Calculated properties

[r2SCAN] amorphous InGaZnO_x (In/Ga/Zn molar ratio 2/1/3), Zn atom (bonded to 5 O; 2.74 Å from the defect) at interstitial H (charge -1; as a hydroxyl; nearest metals Zn at 2.2 Å, In at 2.4 Å, In at 2.6 Å, Zn at 2.7 Å and Zn at 2.8 Å) (remark: not checked against measurements; a learned potential made the glass; it may ionize in a larger cell; metals trap two of the electrons, and in HSE06 such forms are almost never as stable as charge +1; without the cell's charged background, about 0.2 eV higher per unit of positive charge; with the core hole its sign may differ): initial-state Zn 1s binding-energy shift (relative to its element's mean in the defect-free film) = -0.06 eV, initial-state Zn 1s binding-energy shift (relative to the same atom without the defect) = 0.18 eV
[PBEsol] theta-tantalum nitride (P6̄m2), vacancy-mediated arsenic diffusion on the nitrogen sublattice, path: the lowest for long-range travel within one plane (remark: a rival form or path lies close; a doubtful electronic state; not checked against measurements): migration volume (positive if pressure raises the barrier) = 1.5 Å³, slope of the migration barrier with tensile biaxial strain in the (001) plane = -82 meV/%, slope of the migration barrier with tensile strain under uniaxial stress along [100] (minimum over orientations) = -69 meV/%, slope of the migration barrier with tensile strain under uniaxial stress along [100] (maximum over orientations) = 51 meV/%
[HSE06] Ti on Si's site with added H near the interface of Si4O5N2 on Si(001), 3.1 Å into the Si from interface 1 (remark: one site in one model): net spin moment (charge state 0) = 1 μB, largest Hirshfeld spin of one atom, on Ti (charge state 0) = 0.85 μB
[HSE06 (partly with r2SCAN force constants) + T-matrix and Boltzmann transport] gallium nitride (GaN), bismuth-for-gallium substitution (Bi_Ga), q = +2, without phonon-carrier scattering, orientational average (remark: the same calculation in r2SCAN missed its lab check on dopants that give free carriers; the defect's scattering is probably a little low; from a small supercell, whose images affect the defect strongly): lattice thermal conductivity at 300 K (1e17 defects/cm³) = 238 W/(m K), lattice thermal conductivity at 300 K (1e18 defects/cm³) = 230 W/(m K), lattice thermal conductivity at 300 K (1e19 defects/cm³) = 187 W/(m K), lattice thermal conductivity at 300 K (1e20 defects/cm³) = 92.7 W/(m K), lattice thermal conductivity at 300 K (1e21 defects/cm³) = 30.1 W/(m K)
[HSE06//r2SCAN+rVV10] Ge(111), with one H on each top Ge atom, after replacing 7.2 H per nm² by F, 1.25 nm² cell (remark: r2SCAN+rVV10 missed its lab check on level shifts): highest occupied level of the slab's upper half (relative to vacuum) = -7.56 eV, lowest unoccupied level of the slab's upper half (relative to vacuum) = -6.49 eV
[HSE06] amorphous ZrO₂ film on amorphous Al₂O₃, O atom (bonded to 3 Al at 1.80 to 1.85 Å; 4.0 Å from the defect's centre; 2.8 Å into the amorphous Al2O3 from the interface) at an O vacancy (charge +2; 0.5 Å into the amorphous Al2O3 from the interface) in a stack (remark: one small model of the interface; includes a wider rearrangement of the stack): intrinsic-atomic-orbital (IAO) charge of O (ground state) = -0.89 e
[PBEsol] α-Al2O3 (R-3c), Pt migration by the interstitial mechanism, path: the lowest for long-range travel, charge +2 (remark: a change of spin could lower the barrier; a rival form or path lies close; not checked against measurements): migration volume (positive if pressure raises the barrier) = 6.4 Å³
[r2SCAN] orthorhombic rhodium silicide (RhSi) (Pnma), argon hopping between interstitial positions, at the energy minimum Ar displaces one Si atom and sits on its lattice site (remark: not checked against measurements; the small cell strains the interstitial, raising its energy; the small cell strains the saddle, raising its energy; a lower path may have been missed): migration barrier for diffusion in three dimensions (without zero-point energy) = 1.73 eV, migration barrier for diffusion in three dimensions (with zero-point energy) = 1.72 eV
[PBE0-D3(BJ)//ωB97X-D3(BJ)] gaseous NbCl5(PMe3), name: pentachloro(trimethylphosphine)niobium (remark: not checked against measurements): vertical ionization energy = 9.31 eV, adiabatic ionization energy = 8.58 eV, vertical electron affinity = 2.38 eV, adiabatic electron affinity = 2.75 eV, anion vertical detachment energy = 2.99 eV
[TASK] near-interfacial O_i defect in an a-Al₂O₃/a-SiO₂ stack, 2.0 Å from interface 1 in a-Al₂O₃, coordinated by 1 Al and 1 O in the +1 charge state and by 3 Al in the -2 charge state (remark: one site in one model; includes a wider rearrangement of the stack; not converged with the cell's size; its depth differs with its charge; the same calculation in HSE06 missed its lab check): effective correlation energy U (charge 0) = 0.63 eV, effective correlation energy U (charge -1) = 0.30 eV
[B3LYP-D4/C-PCM with no outer waters] [Ca(H₂SiO₄)(H₂O)₆] species in an aqueous medium, capped octahedral, singlet, ligand bound by 1 O, protonated at O ×2; ligand, in any protonation state: silicate: O-H bond length of the most positive H = 0.970 Å, zero-point energy = 468.7 kJ/mol, coordination number of Ca = 7
[LAK on r2SCAN geometries] amorphous In-Ga-Zn oxide (In:Ga:Zn = 1:3:6), O atom (bonded to 2 In and 1 Ga; 1.66 Å from the defect) at interstitial H (charge -1; as a hydroxyl; nearest metals Ga at 2.5 Å, Zn at 2.5 Å, In at 3.0 Å, In at 3.0 Å and Ga at 3.0 Å) (remark: such values missed their lab check; a learned potential made the glass; it may ionize in a larger cell; metals trap two of the electrons, and in HSE06 such forms are almost never as stable as charge +1): quadrupole coupling C_Q of ¹⁷O = 2.43 MHz
[optB88-vdW//rev-vdW-DF2] the reaction MoO2* → MoO* + O* on Si-terminated tetragonal MoSi2(112) precovered with 16.9 Si per nm², 1.24 nm² cell (remark: the same calculation in rev-vdW-DF2 missed its lab check on clean surfaces' barriers; the surface itself rearranges; the layer rearranges into a lower form than its reference; the layer has a lower arrangement that the search missed; the barrier may be far too high, as the path may not begin at the reactant's lowest pose; the saddle has no imaginary mode on a rigid slab; counts from the reactant's rearranged layer): activation barrier from the adsorbed reactant = 0.33 eV, reverse activation barrier from the separately adsorbed products = 0.30 eV
[HISS] O on N's site near the interface of SiO2 on Si3N4, 0.5 Å into the amorphous Si3N4 from interface 2, at a site bonded to 3 Si, Fermi level at the VBM of amorphous Si3N4, against O2 molecules and N2 molecules (remark: one site in one model; not checked against measurements): formation energy (charge +1) = -4.37 eV, formation energy (charge 0) = -1.69 eV, formation energy (charge -1) = 1.61 eV
[r2SCAN on r2SCAN+rVV10 geometries] Zn₂SiO₄ in the amorphous state, reaction Zn-O + H2 → Zn-H + H-O of one molecule with one Zn-O bond, one 3.36 Å bond, chosen for its low-lying saddle point, between the attacked Zn (bonded to 3 O) and the leaving O (bonded to 1 Si and 2 Zn, at 65°, 113° and 139° to the bond) (remark: barely checked against measurements; a learned potential made the glass; other bonds change too; probably about 0.2 eV too low, to judge by coupled cluster on molecules; the search is unsure in glasses with a metal; reducing the cations instead may be far more favourable; the attacked bond doesn't fully break; a higher saddle may lie on the way): activation barrier (from the molecule's lowest state beside the bond) = 0.28 eV
[BEEF-vdW on rev-vdW-DF2 geometries] bare monoclinic HfO2(001), ordered monolayer of the carboxylic acid C7HF5O2 (R-COOH → RCOO* + H*, R = pentafluorophenyl, H* on a surface anion) (remark: not checked against measurements; the surface may rebuild to a lower form; a small difference, which magnifies errors; at one density or more, includes a rearrangement of the surface): reaction energy per added molecule (on going from 2.53 to 3.79 per nm², negative if favourable) = -1.5 eV
[transition-state theory on PBEsol with r2SCAN+rVV10's prefactor] single Au adatom at a close-packed step of Al(100) (remark: the same calculation in r2SCAN+rVV10 missed its lab check on barriers; the prefactor is assumed, and may be tenfold off): rate per path of descending the step by exchange (25 °C) = 5400 s⁻¹, rate per path of descending the step by exchange (100 °C) = 300000 s⁻¹, rate per path of descending the step by exchange (250 °C) = 3e+07 s⁻¹, rate per path of descending the step by exchange (400 °C) = 3.7e+08 s⁻¹
[HSE06 ΔSCF on r2SCAN geometries] amorphous InGaZnO4 of low density (5.24 g/cm³), O atom (of a hydroxyl; neighbours Zn at 1.91 Å (which has 3 O), Zn at 1.95 Å (4 O); H at 0.968 Å; 0.97 Å from the defect) at interstitial H (charge +1; as a hydroxyl; nearest metals Zn at 2.5 Å, Zn at 2.6 Å, Ga at 3.3 Å, Zn at 3.4 Å and In at 3.4 Å) (remark: a learned potential made the glass; includes a lasting rearrangement of the glass; without the cell's charged background, about 0.2 eV higher per unit of positive charge): core-level O 1s binding-energy shift (relative to its element's mean in the defect-free film) = 1.01 eV
[G0W0@ωB97X-D3(BJ)//ωB97X-D3(BJ)] gaseous SiF(NMe2)3, name: tris(dimethylamino)fluorosilane: binding energy of occupied level 7 (counted from the highest, with levels of like energy grouped) = 15.1 eV, binding energy of occupied level 8 (counted from the highest, with levels of like energy grouped) = 15.2 eV, binding energy of occupied level 9 (counted from the highest, with levels of like energy grouped) = 15.4 eV, binding energy of occupied level 10 (counted from the highest, with levels of like energy grouped) = 15.6 eV, binding energy of occupied level 11 (counted from the highest, with levels of like energy grouped) = 16.4 eV, binding energy of occupied level 12 (counted from the highest, with levels of like energy grouped) = 16.5 eV
[r2SCAN] oxygen vacancy near the HfO₂/GaAs(110) interface, 5.4 Å from the upper (110) face of GaAs, interface 1, into amorphous HfO₂, 3 Hf bonded (remark: one site in one model; not converged with the cell's size; a lower structure may be missing; the same calculation in HSE06 missed its lab check): effective correlation energy U (charge +1) = -0.02 eV
[optB86b-vdW on r2SCAN geometries] hexagonal molybdenum phosphide (MoP) (P6̄m2), vacancy-mediated lanthanum diffusion, at a Mo lattice site with a paired Mo vacancy, rich limits bounded by the pure elements or by spontaneously forming vacancies, no competing compounds included (remark: the same calculation in r2SCAN missed its lab check; a structure wasn't relaxed in its final electronic state; a saddle isn't fully relaxed; an upper bound; diffusion in real samples may be far faster): activation energy of diffusion with equilibrium vacancies (Mo-rich) = 5.72 eV, activation energy of diffusion with equilibrium vacancies (P-rich) = 4.35 eV
[r2SCAN+rVV10] MgCl2(10-14), ligand transfer Cl* + HI → I* + HCl, which hands I to a top Mg atom (originally bonded to 5 Cl), 1.56 nm² cell (remark: this method missed its lab check on barriers; a lower path may exist; the saddle may be that of another motion): activation barrier (from the adsorbed state) = 0.84 eV, transition-state energy (relative to the separated reactants) = 0.51 eV, reverse barrier (from the adsorbed products) = 0.24 eV
[r2SCAN+rVV10//rev-vdW-DF2] HF* → F* + H* on Si-terminated Mo₃Si(110) with 17.7 F/nm² preadsorbed, 1.35 nm² surface supercell (remark: not checked against measurements; the surface itself rearranges; the layer rearranges into a higher form than its reference, and a lower one may exist): reaction energy (each species adsorbed separately) = 0.15 eV
[PBE0-D3(BJ)/SMD//B3LYP-D4] cleavage of the Si–O bond by the oxygen atom of NH₂OH in a SiF₃-OSiH₃ cluster representing SiO₂ in water, 1 M etchant, 3 more waters treated explicitly, associative channel (remark: this method missed its lab check): Gibbs energy of the third intermediate relative to the separated reactants (adduct, 25 °C) = -5.8 kJ/mol, Gibbs energy of the fourth intermediate relative to the separated reactants (adduct, 25 °C) = 21.8 kJ/mol, Gibbs energy of the fifth intermediate relative to the separated reactants (adduct, 25 °C) = 15.8 kJ/mol, Gibbs energy of the sixth transition state relative to the separated reactants (Si-O breaks, 25 °C) = 22.2 kJ/mol, Gibbs energy of the product complex relative to the separated reactants (25 °C) = -6.9 kJ/mol
[r2SCAN] Ti5Si3 (P63/mcm), He trapped at a vacancy of Si, He next to 2 Ti: Bader charge of He = -0.17 e, Bader volume of He = 5.8 Å³
[rev-vdW-DF2] gaseous V2(OiPr)8, from the crystal with space group P-1, 1 formula unit per primitive cell: dipole moment = 0.05 D, lowest harmonic wavenumber = 17 cm-1, mean V-O bond length = 1.894 Å, mean bridged V-V distance = 3.206 Å
[RPBE//r2SCAN+rVV10] bare TiN(100) facet, reaction Zr(NMe2)4 → Zr(NMe2)3* + NMe2* (dissociative adsorption), surface cell area 1.16 nm² (remark: not checked against measurements; its electronic state is in doubt): adsorption energy before reaction (negative if bound) = 0.56 eV, reaction energy (from the separated reactants to the product) = 0.92 eV, reaction energy (from the separated reactants to the product, at the best site found) = 0.87 eV
[HSE06] near-interfacial H_i defect in an a-La₂O₃/a-SiO₂ stack, z = 4.0 Å into a-La₂O₃ (z = 0 at interface 1), nearest bonded atoms 1 O at q = +2 and 2 La at q = -1 (remark: one site in one model; shallow levels aren't counted; its depth differs with its charge): stable charge with the Fermi level at the VBM of amorphous La2O3 = 2 e, stable charge with the Fermi level at the CBM of amorphous La2O3 = -1 e
[binary-encounter-Bethe (BEB) theory on G0W0 levels//ωB97X-D3(BJ)] gaseous Al(SiH3)3, name: tris(silyl)aluminium (remark: not checked against measurements): electron-impact ionization rate coefficient (Maxwellian electrons, kT = 2 eV) = 7.4e-16 m³/s, electron-impact ionization rate coefficient (Maxwellian electrons, kT = 3 eV) = 5.6e-15 m³/s, electron-impact ionization rate coefficient (Maxwellian electrons, kT = 5 eV) = 3.4e-14 m³/s, electron-impact ionization rate coefficient (Maxwellian electrons, kT = 10 eV) = 1.6e-13 m³/s
[rev-vdW-DF2] clean (110) facet of RuAl, ordered monolayer of the amine C6H7N (R-NH2 → RNH2*, R = phenyl) (remark: not checked against measurements; r2SCAN+rVV10's magnetism here may be an artefact; a small difference, which magnifies errors; at one density or more, a ring has leant over, and binds through its carbons): reaction energy per added molecule (on going from 3.19 to 3.99 per nm², negative if favourable) = 0.3 eV
[HSE06] Fe on Ga's site with added H near the interface of Al2O3 on GaN(0001), d = 3.4 Å into GaN, interface 1: Ga-polar GaN(0001)/Al₂O₃ (remark: one site in one model; the passivant doesn't stay bonded at the defect; its depth differs with its charge): net spin moment (charge state +1) = 5 μB, largest Hirshfeld spin of one atom, on Fe (charge state +1) = 4.07 μB
[RPBE//rev-vdW-DF2] bond cleavage in CH₃OH* to yield CH₂OH* and H* on Ru(101̄5) with an acetylacetonate adlayer of 1.8 ligands nm⁻², 1.69 nm² cell, acac: acetylacetonate (remark: any barrier to entering the layer is left out): energy of the transition state relative to the gas-phase reactant = 0.54 eV